Simulation summary

* half-Heusler TiCoSb, biaxial ε_∥ = +1.2%, (001) plane: DFT (LDA) (remark: doubtful) electron band mass 2.24 mₑ
* rock-salt SrS (Fm-3m), biaxial ε_∥ = +2.4%, (001) plane: GLLB-SC (remark: doubtful) electron band mass 0.46 mₑ
* Na3As-type Na3Sb: DFT-PBEsol electron band mass 0.06 mₑ
* Ruddlesden-Popper Ba2SnO4: WC electron band mass 0.38 mₑ